First-principles data

Ti<sub>16</sub>C<sub>5</sub>N<sub>3</sub> (space group Cm), (1 1 1) facet | r²SCAN | surface energy: 2.27 J/m²
Sc<sub>5</sub>HfN<sub>6</sub> (space group C2/m), (1 0 -1) facet | r²SCAN | surface energy: 1.46 J/m²
sodium bismuth sulfide (space group R-3m), (21-34) facet | r²SCAN+rVV10 | surface energy: 0.50 J/m²
Rb<sub>3</sub>K<sub>3</sub>Zn<sub>4</sub>Sn<sub>3</sub>Se<sub>13</sub> (space group R3m), (40-47) facet | r²SCAN+rVV10 (remark: may be polar) | surface energy: 0.32 J/m²
Ag2CuFeO4 (space group P2/m), (100) surface | r²SCAN+U (remark: may be polar) | surface energy: 1.49 J/m²
MgGa<sub>2</sub>SnAs<sub>4</sub> (space group I-42m), (1 0 2) facet | r²SCAN | surface energy: 0.67 J/m²
Ga<sub>4</sub>PbSb<sub>2</sub>Te (space group I-42m), (1 1 0) facet | r²SCAN+rVV10 | surface energy: 0.58 J/m²
Y<sub>5</sub>Co<sub>2</sub>Te<sub>2</sub> (space group Cmcm), (0 2 1) facet | r²SCAN | surface energy: 0.82 J/m²
ε-dititanium nitride (space group P4<sub>2</sub>/mnm), (2 1 0) facet | r²SCAN | surface energy: 2.41 J/m²
ZrCoNi (space group Imma), (0 1 0) facet | r²SCAN | surface energy: 2.28 J/m²
Zr5Si4 (space group P41212), (211) surface | r²SCAN | surface energy: 2.03 J/m²
Sn3Te (space group P4/mmm), (100) surface | r²SCAN+rVV10 | surface energy: 0.55 J/m²
In<sub>8</sub>Tc(PF<sub>6</sub>)<sub>7</sub>F<sub>6</sub> (space group P1), (0 1 -1) facet | r²SCAN | surface energy: 0.07 J/m²
pyrite platinum pernitride, (2 0 1) facet | r²SCAN (remark: perhaps lowered by a distortion) | surface energy: 1.98 J/m²
Cr<sub>3</sub>Ni<sub>12</sub>Zn (space group P4/mmm), (2 0 1) facet | r²SCAN | surface energy: 2.36 J/m²
BaGa<sub>2</sub>SiSe<sub>6</sub> (space group P1), (0 1 -2) facet | r²SCAN | surface energy: 0.46 J/m²
Ba2PrGaS5 (space group Ima2, no. 46), (010) surface | r²SCAN | surface energy: 0.60 J/m²
Ca<sub>2</sub>PtO<sub>4</sub> (space group Pbam), (1 1 0) facet | r²SCAN | surface energy: 1.24 J/m²
Mo2NiP (space group C2/m), (110) surface, no spin | r²SCAN | surface energy: 1.99 J/m²
PrAl2Si2 (space group P-3m1, no. 164), (10-12) surface | r²SCAN | surface energy: 0.91 J/m²
CoAuSn<sub>2</sub> (space group P-3m1), (01-11) facet, spin-unpolarized | RPBE | surface energy: 0.81 J/m²
gudmundite (FeSbS), (0 0 1) facet, spin-unpolarized | r²SCAN | surface energy: 1.11 J/m²
Zr<sub>2</sub>RhAu<sub>3</sub> (space group P4/mmm), (1 1 0) facet | r²SCAN | surface energy: 1.13 J/m²
Y<sub>5</sub>Ir<sub>3</sub> (space group P4/ncc), (2 0 1) facet | r²SCAN | surface energy: 1.29 J/m²
Cd8InAl7Sb8Te8 (space group P1), (13-4) surface | r²SCAN (remark: may be polar) | surface energy: 0.47 J/m²
Cr<sub>2</sub>O(PO<sub>4</sub>) (space group C2/c), (0 0 1) facet | r²SCAN+U+rVV10 | surface energy: 1.31 J/m²
spinel cadmium indium selenide (space group Fd-3m), (3 1 0) facet | r²SCAN+rVV10 | surface energy: 0.53 J/m²
monoclinic Li2ZrO3 (space group C2/c), (11-1) surface | r²SCAN | surface energy: 1.12 J/m²
lautite (CuAsS) (space group Pnma), (011) surface | r²SCAN | surface energy: 0.45 J/m²
cubic SrTiO3 (space group Pm-3m), (210) surface | r²SCAN | surface energy: 1.26 J/m²
Ga<sub>3</sub>W(NO<sub>2</sub>)<sub>4</sub>(NO<sub>3</sub>)<sub>16</sub> (space group P1), (1 0 -1) facet | r²SCAN+rVV10 (remark: perhaps lowered by a distortion) | surface energy: 0.20 J/m²
vulcanite (CuTe) (space group Pmmn), (001) surface | LDA | surface energy: 0.11 J/m²